BaSnSiS4 (space group P21/m) by HSE06 -> calculated Eg 2.46 eV
triclinic C₁₆H₁₅FN₄O (space group P-1) by HSE06 -> calculated Eg 3.48 eV
orthorhombic BeLiNaF₄ (space group Pnma) by HSE06 -> calculated Eg 9.97 eV
monoclinic MnCeNa₂Cl₈ (space group P2/m) by r2SCAN+U+rVV10 -> calculated Eg 0.46 eV
cubic WTeO₆ (space group Fm-3m) by HSE06 -> calculated Eg 3.33 eV
monoclinic MnCu₂Te₃ (space group P2₁/m) by r2SCAN+rVV10 -> calculated Eg 0.00 eV
orthorhombic Ga₄Ru₃Ni (space group Pmmm) by r2SCAN -> calculated Eg 0.00 eV
orthorhombic SnAlP₁₄ (space group Pnma) by HSE06 -> calculated Eg 0.00 eV